RbAg5Cl8 (space group P-1) / r²SCAN+rVV10 / Bader volume averaged over Rb sites: 29.1 Å^3 / Bader volume averaged over Ag sites: 17.9 Å^3 / Bader volume averaged over Cl sites: 26.7 Å^3
Mg3CuAg2In3 (space group P-62m) / r2SCAN / Bader volume averaged over Mg sites: 6.8 Å^3 / Bader volume averaged over Cu sites: 18.5 Å^3 / Bader volume averaged over Ag sites: 28.9 Å^3 / Bader volume averaged over In sites: 26.2 Å^3
CaY2Pd3 (space group P4/mmm) / r2SCAN / Bader volume averaged over Ca sites: 14.3 Å^3 / Bader volume averaged over Y sites: 15.2 Å^3 / Bader volume averaged over Pd sites: 28.4 Å^3
NbNi6Zn5 (space group P2/m, monoclinic) / r2SCAN / Bader volume averaged over Nb sites: 12.9 Å^3 / Bader volume averaged over Ni sites: 12.4 Å^3 / Bader volume averaged over Zn sites: 11.5 Å^3
Ca6MoO8 (space group I4/mmm) / r²SCAN+U / Bader volume averaged over Ca sites: 11.8 Å^3 / Bader volume averaged over Mo sites: 10.8 Å^3 / Bader volume averaged over O sites: 16.2 Å^3
LaAgAl5 (space group P4/mmm) / r2SCAN / Bader volume averaged over La sites: 21.9 Å^3 / Bader volume averaged over Ag sites: 30.3 Å^3 / Bader volume averaged over Al sites: 18.1 Å^3
Eu2H3Cl (space group P-3m1) / r2SCAN / Bader volume averaged over Eu sites: 19.3 Å^3 / Bader volume averaged over H sites: 9.3 Å^3 / Bader volume averaged over Cl sites: 28.1 Å^3
Ba2SrPd2 (space group Immm, orthorhombic) / r2SCAN / Bader volume averaged over Ba sites: 35.0 Å^3 / Bader volume averaged over Sr sites: 25.8 Å^3 / Bader volume averaged over Pd sites: 40.7 Å^3
Au6GaBi (space group P4/mmm) / r2SCAN / Bader volume averaged over Au sites: 20.9 Å^3 / Bader volume averaged over Ga sites: 12.2 Å^3 / Bader volume averaged over Bi sites: 24.5 Å^3
Pt2Zn13 (space group P-1) / r2SCAN / Bader volume averaged over Pt sites: 20.4 Å^3 / Bader volume averaged over Zn sites: 13.6 Å^3
Pr5Ni6In11 (space group Cmmm, orthorhombic) / r2SCAN / Bader volume averaged over Pr sites: 21.8 Å^3 / Bader volume averaged over Ni sites: 17.3 Å^3 / Bader volume averaged over In sites: 23.7 Å^3
MgAl2Te4 (space group I-42m, tetragonal) / r²SCAN+rVV10 / Bader volume averaged over Mg sites: 7.5 Å^3 / Bader volume averaged over Al sites: 8.7 Å^3 / Bader volume averaged over Te sites: 49.7 Å^3